CuAu-ordered Ga2AsSb (P-4m2), on the lattice of Ga2PSb; GGA-PBE; Hill shear modulus 34.77 GPa; polycrystalline Young's modulus (Hill) 89.15 GPa; elastic stiffness constant C11 120.6 GPa; elastic stiffness constant C12 32.06 GPa; elastic stiffness constant C13 51.62 GPa; elastic stiffness constant C33 101.9 GPa
ordered Si0.5Ge0.5 (P6_3/mmc); PET-OMAD-S (machine-learned potential); Hill shear modulus 27.41 GPa; polycrystalline Young's modulus (Hill) 73.94 GPa; energy relative to zinc blende 262.5 meV per atom